Computed values

the Sr-La-Ag-Au compound SrLaAgAu (space group Amm2, #38) was studied in r2SCAN meta-GGA, where its dNN(Ag–Au) equals 3.04 Å, its dNN(La–Ag) equals 3.20 Å and its dNN(Sr–Au) equals 3.24 Å.